cubic RuRhZnSn (F-43m, No. 216) was studied in SOGGA (remark: doubtful: it includes the strain energy of another functional's geometry), where its formation energy equals -0.34 eV per atom.
A (110)-oriented surface of orthorhombic WTiO4 (Pmc2_1, No. 26) (7.2 Å thick film) was studied in r2SCAN+rVV10, where its ionization potential equals 4.77 eV.
Ti3IrCo2 (P4/mmm) was studied in HSE12, where its computed band gap equals 0.00 eV.
Within HSE, a (100)-oriented surface of tetragonal Cs2CuAuBr6 (I4/mmm, No. 139) (15.1 Å thick film) is found to have a surface energy of 0.08 J/m².